Calculations on copper at the [1-10] tilt Σ11 (113) symmetric coincidence-site-lattice grain boundary in FCC Ir (substituting for Ir 1.3 Å from the boundary plane, one solute atom per 0.86 nm²) with r2SCAN (remark: this method missed its lab check) yield an E_seg relative to a substitutional site in bulk Ir (negative if bound) of -0.23 eV.
Calculations on Mn at the Ir/TiN coincidence phase boundary with (111) planes facing each other and Ti-terminated TiN (one solute atom per 1.02 nm², matched at 16:13 surface cells, rotated by 13.9°, TiN strained by 0.8% and 0.8%) with PBEsol (remark: not checked against measurements; an idealized interface, with no sites tried inside the TiN) yield an E_seg at the most favorable segregation site, relative to a substitutional site in bulk Ir (negative if bound) of 0.08 eV.